Computed values

According to a learned potential, which relaxed it where DFT didn't, Cr5LiS8 (C2/m, #12) has a volume, as a learned potential alone relaxes it of 16.64 Å³ per atom, a formation energy, as a learned potential alone relaxes it of -0.901 eV per atom and an energy above rivals, as a learned potential alone relaxes it of 81 meV per atom.